Calculations on InGa$_{5}$As$_{3}$Sb$_{3}$ (space group Pm) with r²SCAN yield a cell length a of 7.325 angstrom, a lattice parameter b of 4.225 angstrom and a lattice constant c of 10.38 angstrom.
With PET-MAD-S 1.6 (machine-learned potential), we obtain for a neutral Ge vacancy in Zr2RuGe2 (space group P4/mbm) (30-atom cell, from the pure elements) an E$_{f}$ of 2.90 eV.
Calculations on the (10-10) surface of Fe2Co3Ge (space group P-3m1) (3.4 Å film) with HISS yield a workfunction of 3.48 eV.
With SevenNet-0 (machine-learned potential), we obtain for VMnAl2 (space group F-43m) a stiffness matrix element C11 of 152.6 GPa, a stiffness matrix element C12 of 131.3 GPa and a stiffness matrix element C44 of -39.59 GPa.
With r²SCAN, we obtain for platinum on the copper site in AgCu$_{2}$Ga$_{2}$ (space group P4/mbm) (1 of 12 replaced) a near-Fermi-level density of states (DOS, window half-width ≈ 0.4 eV) of 0.204 states/eV per atom.
With r²SCAN, we obtain for the (100) surface of TiMo2Ga2 (space group P4/mbm) (13.3 Å film) a surface energy σ of 2.76 J/m^2.
With MACE-MPA-0 (machine-learned potential), we obtain for zinc on the aluminum site (site 1 of 3) in Mg$_{5}$Al$_{9}$ (space group R$\bar{3}$m) (1 of 36 replaced) a substitutional energy of -0.13 eV.
With r²SCAN, we obtain for a (100)-oriented surface of layered perovskite NaLaTiO$_{4}$ (film thickness 7.5 Å) a surface energy σ of 0.94 J/m^2.
Calculations on Ag$_{2}$RhBr$_{6}$ (space group P$\bar{3}$1m) with MACE-MPA-0 (machine-learned potential) (remark: doubtful: it includes the strain energy of another functional's geometry) yield an E$_{form}$ of -0.51 eV atom⁻¹.
With PET-OMAD-S (machine-learned potential), we obtain for a (001)-oriented surface of Sc$_{3}$Ag$_{2}$Ga$_{4}$ (space group C2/m) (film thickness 14.5 Å) a surface energy σ of 1.16 J/m^2.
With HSE06, we obtain for Ti$_{4}$MoC$_{5}$ (space group R$\bar{3}$m) an E$_{form}$ of -0.84 eV atom⁻¹.
Calculations on Cd$_{2}$OTe (space group I$\bar{4}$2d) with MACE-MPA-0 (machine-learned potential) yield an E$_{form}$ of -0.73 eV atom⁻¹.
Calculations on shandite-type Pd$_{3}$Tl$_{2}$S$_{2}$ with r²SCAN yield an average volume per atom of 20.2 Å³ per atom.
Calculations on a (100)-oriented film of Sr$_{2}$Ni$_{3}$ (about 8 Å thick, with calcium in place of the outermost strontium) with HISS (remark: doubtful: the cells may be in different spin or electronic states, so their differences needn't come from the stated change) yield a workfunction of 2.89 eV.
With r2SCAN+SOC, we obtain for Mg$_{2}$VO$_{4}$ (space group Fd$\bar{3}$m) a near-Fermi-level density of states (DOS, window half-width ≈ 0.4 eV) of 0.365 states/eV per atom, a maximum spin magnetic moment on a single atom of 1.013 Bohr magnetons and a maximum on-site orbital magnetic moment (absolute value) of 0.018 Bohr magnetons.
With r²SCAN, we obtain for a (100)-oriented film of IrZn$_{8}$ (approx. thickness: 8 Å, orientation: {110} (parent cubic basis), substitution: Ag for outermost Zn) a near-Fermi-level density of states (DOS, window half-width ≈ 0.2 eV) of 0.322 states/eV per atom.